{"formula": "β-Si₃N₄(0001) surface terminated with 6.0 OH nm⁻² and 6.0 NH nm⁻²", "case": "reaction O-[C4H12NSi]* + Ru(EtCp)2 → O-Ru(EtCp)* + [C4H12NSi]EtCp (Ru(EtCp)2 = bis(ethylcyclopentadienyl)ruthenium) at a full inhibitor layer of bis(dimethylamino)dimethylsilane (bound by SiMe2(NMe2)2 + H* → SiC4H12N* + C2H7N; 2.0 per nm²), less one molecule per cell,, at a gas pressure of 10 Pa, in a 1.50 nm² simulation cell", "xc": "transition-state theory on r2SCAN+rVV10", "remark": "not checked against measurements; from a constrained structure, not a true saddle; the final products' energy is unknown; the slab has a lower form; with estimated vibrations", "log10(r_net / s⁻¹) per site at 150 °C, competing reactions neglected": -62.3, "log10(r_net / s⁻¹) per site at 250 °C, competing reactions neglected": -50.7, "log10(r_net / s⁻¹) per site at 350 °C, competing reactions neglected": -42.7}
{"formula": "isolated Co adatom on clean Ta-terminated θ-TaN(0001)", "xc": "transition-state theory on rev-vdW-DF2", "remark": "the same calculation in r2SCAN+rVV10 missed its lab check on barriers; functionals disagree on its spin", "per-path rate constant for hopping in the lowest-barrier direction at 25 °C [s⁻¹]": 7.6e+06, "per-path rate constant for hopping in the lowest-barrier direction at 100 °C [s⁻¹]": 1.1e+08, "per-path rate constant for hopping in the lowest-barrier direction at 250 °C [s⁻¹]": 2.1e+09, "per-path rate constant for hopping in the lowest-barrier direction at 400 °C [s⁻¹]": 1.1e+10}
{"formula": "free-standing ZrO₂ slab (parent phase: monoclinic P21/c, orientation: (1̄01), cation layers: 8)", "case": "biaxial strain ε = -1.5%, bare surfaces", "xc": "r2SCAN+rVV10", "remark": "not checked against measurements", "cation-plane spacing d(1–2), numbered from the outermost plane, mean of top and bottom [Å]": 1.894, "cation-plane spacing d(2–3), numbered from the outermost plane, mean of top and bottom [Å]": 2.060, "cation-plane spacing d(3–4), numbered from the outermost plane, mean of top and bottom [Å]": 2.059, "cation-plane spacing d(4–5), numbered from the outermost plane, mean of top and bottom [Å]": 2.021}
{"formula": "scission of the Si-N bond of SiF₃-NHSiH₃ (a Si3N4 model cluster) by OH⁻ in aqueous solution", "case": "associative pathway, 3 additional explicit waters, etchant concentration 1 mol/L", "xc": "ωB97M-V/SMD//B3LYP-D4", "remark": "this method missed its lab check; ωB97M-V's Si-N barriers are far below those from measured etch rates", "Gibbs free energy barrier at 25 °C (largest rise from the reactants or any preceding minimum) [kJ/mol]": 64.4, "log10 of the per-bond transition state theory rate in s⁻¹ at 25 °C in 1 M etchant": 1.5}
{"formula": "tetragonal Pd4 S1", "sg": "P4̄2₁c, no. 114", "case": "at the r2SCAN equilibrium geometry", "xc": "PBEsol + Boltzmann transport with a constant mean free path", "remark": "the same calculation in r2SCAN missed its lab check; the mean Hall coefficient's sign depends on the scattering that is assumed", "normal Hall coefficient at 295 K (low field along a, negative for n-type conduction) [×10⁻¹⁰ m³/C]": 2.96, "weak-field ordinary Hall constant at 295 K for a c-axis field (positive if hole-like) [×10⁻¹⁰ m³/C]": 0.177, "ordinary Hall coefficient R0 in the weak-field limit at 295 K, averaged over directions (negative for electron-like carriers) [×10⁻¹⁰ m³/C]": 2.04}
{"formula": "originally adsorbate-free Ge(100) with buckled dimer rows in p(2×2) order, with 0.8 HF nm⁻² added by adsorption", "case": "removal of one surface atom as GeF(g), 1.28 nm² supercell", "xc": "HSE06//r2SCAN+rVV10", "remark": "not checked against measurements; an upper bound", "removal energy at the easiest site found, with any ligands taken from the surface [eV]": 4.45}
{"formula": "ethylcyclopentadienyl dissociation to cyclo[C(CH₂CH₂)CHCHCHCH] + H (all species adsorbed on Mo(110))", "xc": "harmonic transition-state theory on RPBE//rev-vdW-DF2", "log10(kf/s⁻¹) at 200 °C": 3.4, "log10(kf/s⁻¹) at 300 °C": 4.9, "log10(kf/s⁻¹) at 400 °C": 6.0, "base-10 logarithm of the per-site reverse rate constant in s⁻¹ at 300 °C and unit coverages": 3.7}
{"formula": "gaseous tBu", "case": "name: tert-butyl radical", "xc": "binary-encounter-Bethe (BEB) theory on Hartree-Fock orbitals with an ωB97M-V threshold", "maximum total EI cross section [Å²]": 11.0}